[WC] CdIn2Se4 (space group P-42m): enthalpy of formation = -0.53 eV per atom
[DFT-PBEsol] orthorhombic HfMoP2 (010) (space group Imm2, #44), thickness t = 5.1 Å (remark: doubtful: it includes the strain energy of another functional's geometry): E_surf = 2.57 J m-2
[DFT-PBEsol] trigonal InAl2P2As (space group P3m1, #156): unit cell dimension a = 4.012 angstrom, lattice constant c = 9.833 angstrom
[DFT-PBEsol] TaGe2 (space group P6222): density of states N(E) averaged over approximately E_F ± 0.2 eV = 0.367 states/eV per atom
[PBEsol+D3(BJ)] monoclinic Mg4Zn3O7 (space group C2/m, #12), neutral Zn vacancy (V_Zn) (site 2 of 2), 56-atom cell, μ_i = μ_i(pure element) (remark: doubtful: it includes the strain energy of another functional's geometry): E_f = 4.46 eV
[PET-OMat-S (machine-learned potential)] α-Fe (111), thickness t = 11.3 Å: E_surf = 2.77 J m-2; vs experiment: Fe (α (bcc), Im-3m): mean surface energy = 2.2 J/m²
[DFT-PBE] rutile-type SiO2 (001), thickness t = 5.4 Å: EA = 3.75 eV; vs experiment: SiO2 (phase not stated): electron affinity = 0.9 eV
[DFT-PBE] monoclinic CoNiCuSn (010) (space group P2_1/m, #11), thickness t = 8.6 Å: mean NN distance = 2.518 angstrom, film thickness measured between the outermost atomic centers = 6.899 angstrom, minimum atomic pair distance r_min = 2.339 angstrom
[DFT-PBEsol] Ta, (110)-oriented slab, ~9 Å thick: density of states N(E) averaged over approximately E_F ± 0.2 eV = 1.316 states/eV per atom
[DFT-PBEsol] L10 MnGa, Mo atom occupying a Mn lattice site (Mo_Mn), 25% Mo-doped, under +1.5% (001) epitaxial strain: unit cell dimension a = 2.727 angstrom, lattice constant c = 3.697 angstrom, ⟨d⟩ from the doped site to its 12 NNs = 2.690 angstrom, volumetric strain based on volume per atom = 5.315 %
[MACE-MPA-0 (machine-learned potential)] tetragonal YRh2Si2 (space group I4/mmm, #139), Au atom occupying a Rh lattice site (Au_Rh), substituted fraction x = 1/10: energy of substitution = 1.67 eV
[RPBE] monoclinic Pt4GeSi3 (space group Pm, #6): density of states N(E) averaged over approximately E_F ± 0.4 eV = 0.244 states/eV per atom
[PBE+D3(BJ)] tetragonal AgI (space group P4/nmm), sheet, 2 layers: EA = 3.87 eV
[DFT (LDA)] trigonal Ir2ZnSi2 (space group P-3m1, #164), Ge atom occupying a Si lattice site (Ge_Si), x_Ge = 25%: density of states N(E) averaged over approximately E_F ± 0.4 eV = 0.354 states/eV per atom
[r²SCAN+D3(BJ)] SnC (space group P63mc), neutral Sn vacancy (site 2 of 2), under +0.8% of biaxial strain in the (0001) plane, 32-atom cell, Sn-rich (remark: doubtful: it includes the strain energy of another functional's geometry): E_f = 6.22 eV
[LAK] V2CoNiSi2 (space group R3m), neutral Si vacancy (next to 3 Co and 1 Ni), 24-atom cell (remark: doubtful): density of states N(E) averaged over approximately E_F ± 0.4 eV = 0.253 states/eV per atom